Calculated properties

| Compound | Symmetry | Method | Result |
|---|---|---|---|
| Rh2Ba6Te | P-31m | r2SCAN | d(log moment)/d(log volume) -0.83; modulus of hydrostatic compression 19.5 GPa |
| BiBO3 | P21/c | r2SCAN shifted to the HSE06 gap + spin-orbit coupling | static refractive index n(0) 2.07; optical dielectric constant 4.29; refractive index n (λ = 589 nm) 2.14; Δn(λ → ∞) 0.084; optical anisotropy Δn (589 nm) 0.090; Abbe number 22 |
| AlMg5 | P-62m | r2SCAN | density of electronic states at εF 0.45 per eV per atom |
| Al4AuCoY2 | Amm2 | r2SCAN | bulk elastic modulus 95 GPa |